a-InGaZnO₄ model prepared by cooling at 3 K/ps, O atom (bonded to 3 In and 1 Ga; 3.81 Å from the defect) at an O vacancy holding one H (charge -1; as H on metal; the missing O was bonded to 3 In; nearest metals In at 1.6 Å, In at 2.1 Å, In at 2.2 Å, Ga at 2.9 Å and Ga at 3.5 Å) by r²SCAN (remark: such values missed their lab check; a learned potential made the glass; metals trap two of the electrons, and in HSE06 such forms are almost never as stable as charge +1) → quadrupole coupling C_Q of ¹⁷O 2.30 MHz, field-gradient asymmetry η 0.65
amorphous In-Ga-Zn-O (In:Ga:Zn = 1:1:2), O atom (bonded to 1 Ga and 3 Zn at 1.89 to 2.07 Å), non-defective cell, melt-quench realization 5 by HSE06 on r2SCAN geometries (remark: such values missed their lab check; a learned potential made the glass) → quadrupole coupling C_Q of ¹⁷O -3.02 MHz
amorphous In-Ga-Zn oxide (In:Ga:Zn = 1:1:4), O atom (bonded to 1 In, 1 Ga and 1 Zn; 3.44 Å from the defect) at an O vacancy holding one H (charge +1; as H on metal; the missing O was bonded to 1 Ga and 3 Zn; nearest metals Ga at 1.7 Å, Zn at 1.9 Å, Zn at 2.5 Å, Zn at 2.6 Å and Zn at 3.2 Å) by r²SCAN (remark: such values missed their lab check; a learned potential made the glass; includes a lasting rearrangement of the glass; the sign means little, as η is near 1) → quadrupole coupling C_Q of ¹⁷O 4.49 MHz, field-gradient asymmetry η 0.95
amorphous In-Ga-Zn-O (In:Ga:Zn = 1:3:6), O atom (bonded to 4 Zn at 1.91 to 2.09 Å), non-defective cell, melt-quench realization 4 by r2SCAN with semicore states (remark: such values missed their lab check; a learned potential made the glass) → quadrupole coupling C_Q of ¹⁷O 0.97 MHz
amorphous In-Ga-Zn-O (In:Ga:Zn = 4:2:3), O atom (bonded to 2 In and 2 Ga; 3.05 Å from the defect) at an O vacancy holding two H (charge +2; as one H on metal and a hydroxyl; the missing O was bonded to 3 In and 1 Zn; nearest metals In at 2.0 Å, Zn at 2.1 Å, In at 2.3 Å, In at 2.7 Å and Ga at 3.1 Å) by r²SCAN (remark: such values missed their lab check; a learned potential made the glass) → quadrupole coupling C_Q of ¹⁷O -2.00 MHz, field-gradient asymmetry η 0.65
amorphous In-Ga-Zn-O (In:Ga:Zn = 1:3:2), O atom (bonded to 2 Ga and 1 Zn; 3.44 Å from the defect) at interstitial H (charge -1; as a hydroxyl; nearest metals Zn at 2.2 Å, Ga at 2.5 Å, Ga at 2.7 Å, In at 2.8 Å and Ga at 3.0 Å) by LAK on r2SCAN geometries (remark: such values missed their lab check; a learned potential made the glass; it may ionize in a larger cell; metals trap two of the electrons, and in HSE06 such forms are almost never as stable as charge +1; includes a lasting rearrangement of the glass) → quadrupole coupling C_Q of ¹⁷O 4.00 MHz
amorphous In-Ga-Zn oxide (In:Ga:Zn = 4:1:1), O atom (bonded to 2 In and 2 Ga at 1.91 to 2.40 Å), defect-free, quenched sample 3 by r²SCAN (remark: such values missed their lab check; a learned potential made the glass) → quadrupole coupling C_Q of ¹⁷O 2.58 MHz, field-gradient asymmetry η 0.17
amorphous In-Ga-Zn-O (In:Ga:Zn = 2:2:1), O atom (bonded to 2 In and 1 Zn at 1.93 to 2.18 Å), non-defective cell, melt-quench realization 7 by r²SCAN (remark: such values missed their lab check; a learned potential made the glass) → quadrupole coupling C_Q of ¹⁷O 4.27 MHz, field-gradient asymmetry η 0.33
amorphous In-Ga-Zn-O (In:Ga:Zn = 5:1:3), O atom (bonded to 2 In and 2 Zn; 3.23 Å from the defect) at an O vacancy (charge 0; the missing O was bonded to 3 In and 1 Ga; nearest metals In at 2.0 Å, In at 2.1 Å, In at 2.3 Å, Ga at 2.6 Å and In at 3.5 Å) by LAK on r2SCAN geometries (remark: such values missed their lab check; a learned potential made the glass; it may ionize in a larger cell) → quadrupole coupling C_Q of ¹⁷O -2.64 MHz
amorphous-phase In₂O₃, O atom (bonded to 3 In; to 4 In without the defect; 2.73 Å from the defect) at interstitial H (charge -1; as a hydroxyl; nearest metals In at 2.6 Å, In at 2.7 Å, In at 2.8 Å, In at 2.9 Å and In at 3.0 Å) by LAK on r2SCAN geometries (remark: such values missed their lab check; a learned potential made the glass; metals trap two of the electrons, and in HSE06 such forms are almost never as stable as charge +1; includes a lasting rearrangement of the glass) → quadrupole coupling C_Q of ¹⁷O 5.09 MHz
amorphous In-Ga-Zn-O (In:Ga:Zn = 3:1:2), O atom (bonded to 2 In, 1 Ga and 1 Zn; 2.93 Å from the defect) at an O vacancy (charge 0; the missing O was bonded to 1 In, 1 Ga and 2 Zn; nearest metals In at 1.4 Å, Zn at 1.8 Å, Zn at 2.6 Å, Ga at 3.0 Å and Ga at 3.6 Å) by HSE06 on r2SCAN geometries (remark: such values missed their lab check; a learned potential made the glass) → quadrupole coupling C_Q of ¹⁷O 3.42 MHz
amorphous In-Ga-Zn-O (In:Ga:Zn = 1:4:1), O atom (of a hydroxyl; neighbours Ga at 1.96 Å (which has 5 O), In at 2.26 Å (6 O); H at 0.993 Å; 0.99 Å from the defect) at interstitial H (charge -1; as a hydroxyl; nearest metals Ga at 2.6 Å, In at 2.7 Å, In at 2.8 Å, In at 2.9 Å and Zn at 2.9 Å) by r²SCAN (remark: such values missed their lab check; a learned potential made the glass; metals trap two of the electrons, and in HSE06 such forms are almost never as stable as charge +1; includes a lasting rearrangement of the glass) → quadrupole coupling C_Q of ¹⁷O -4.57 MHz, field-gradient asymmetry η 0.29
amorphous In-Ga-Zn-O (In:Ga:Zn = 3:1:1), O atom (neighbours Zn at 1.96 Å (which has 4 O), Zn at 2.03 Å (4 O), In at 2.22 Å (4 O), In at 2.23 Å (5 O); 2.38 Å from the defect) at interstitial H (charge -1; as H on metal; nearest metals In at 1.9 Å, In at 2.0 Å, In at 2.7 Å, Zn at 2.9 Å and In at 3.2 Å) by LAK on r2SCAN geometries (remark: such values missed their lab check; a learned potential made the glass; usually not the lowest form at this charge; includes a lasting rearrangement of the glass) → quadrupole coupling C_Q of ¹⁷O -2.65 MHz, field-gradient asymmetry η 0.60
amorphous InGaO_x (In/Ga = 1/5), O atom (bonded to 3 Ga at 1.87 to 1.98 Å), non-defective cell, melt-quench realization 2 by r²SCAN (remark: such values missed their lab check; a learned potential made the glass) → quadrupole coupling C_Q of ¹⁷O 4.70 MHz, field-gradient asymmetry η 0.20
amorphous In-Ga-Zn oxide (In:Ga:Zn = 2:1:1), O atom (bonded to 3 In; 3.68 Å from the defect) at an O vacancy holding two H (charge +2; as one H on metal and a hydroxyl; the missing O was bonded to 3 In and 1 Zn; nearest metals Zn at 1.8 Å, In at 2.1 Å, In at 2.4 Å, In at 2.4 Å and Ga at 3.8 Å) by r²SCAN (remark: such values missed their lab check; a learned potential made the glass) → quadrupole coupling C_Q of ¹⁷O 3.35 MHz, field-gradient asymmetry η 0.63
amorphous InGaO_x (In/Ga = 1/2), O atom (bonded to 1 In and 2 Ga; 3.27 Å from the defect) at interstitial H (charge -1; as H on metal; nearest metals Ga at 1.5 Å, Ga at 2.2 Å, Ga at 2.8 Å, Ga at 3.1 Å and Ga at 3.7 Å) by HSE06 on r2SCAN geometries (remark: such values missed their lab check; a learned potential made the glass; usually not the lowest form at this charge; includes a lasting rearrangement of the glass) → quadrupole coupling C_Q of ¹⁷O -5.72 MHz
amorphous GaZnO_x (Ga/Zn = 1/2), O atom (bonded to 1 Ga and 3 Zn; 2.84 Å from the defect) at an O vacancy holding one H (charge -1; as H on metal; the missing O was bonded to 2 Ga and 1 Zn; nearest metals Ga at 1.6 Å, Ga at 1.7 Å, Zn at 2.1 Å, Zn at 2.6 Å and Zn at 3.5 Å) by LAK on r2SCAN geometries (remark: such values missed their lab check; a learned potential made the glass; metals trap two of the electrons, and in HSE06 such forms are almost never as stable as charge +1) → quadrupole coupling C_Q of ¹⁷O 1.73 MHz
amorphous InZnO_x (In/Zn = 1/3), O atom (bonded to 3 In; to 4 In without the defect; 2.78 Å from the defect) at an O vacancy (charge +2; the missing O was bonded to 2 In and 2 Zn; nearest metals Zn at 1.8 Å, Zn at 2.4 Å, In at 2.6 Å, Zn at 2.6 Å and In at 2.7 Å) by r²SCAN (remark: such values missed their lab check; a learned potential made the glass) → quadrupole coupling C_Q of ¹⁷O 3.63 MHz, field-gradient asymmetry η 0.78
amorphous In-Ga-Zn-O (In:Ga:Zn = 2:1:2), O atom (bonded to 2 In and 2 Zn; 2.89 Å from the defect) at an O vacancy holding two H (charge 0; as two H on metals; the missing O was bonded to 3 In and 1 Ga; nearest metals Ga at 1.9 Å, In at 2.3 Å, In at 2.6 Å, In at 2.6 Å and Ga at 3.3 Å) by HSE06 on r2SCAN geometries (remark: such values missed their lab check; a learned potential made the glass) → quadrupole coupling C_Q of ¹⁷O 1.34 MHz
amorphous InZnO_x (In/Zn = 1/2), O atom (bonded to 1 In and 3 Zn at 1.93 to 2.14 Å), non-defective cell, melt-quench realization 2 by LAK on r2SCAN geometries (remark: such values missed their lab check; a learned potential made the glass) → quadrupole coupling C_Q of ¹⁷O 2.87 MHz
amorphous In-Ga-Zn-O (In:Ga:Zn = 1:2:1), O atom (bonded to 1 In, 1 Ga and 1 Zn at 1.87 to 2.03 Å), non-defective cell, melt-quench realization 3 by LAK on r2SCAN geometries (remark: such values missed their lab check; a learned potential made the glass) → quadrupole coupling C_Q of ¹⁷O 4.25 MHz
amorphous InZnO_x (In/Zn = 1/5), O atom (bonded to 1 In and 3 Zn; 2.81 Å from the defect) (the lower in coupling of 2 such) at an O vacancy holding one H (charge -1; as H on metal; the missing O was bonded to 1 In and 3 Zn; nearest metals Zn at 1.8 Å, Zn at 2.2 Å, In at 2.3 Å, Zn at 2.5 Å and Zn at 3.1 Å) by HSE06 on r2SCAN geometries (remark: such values missed their lab check; a learned potential made the glass; it may ionize in a larger cell; metals trap two of the electrons, and in HSE06 such forms are almost never as stable as charge +1; the sign means little, as η is near 1) → quadrupole coupling C_Q of ¹⁷O -3.53 MHz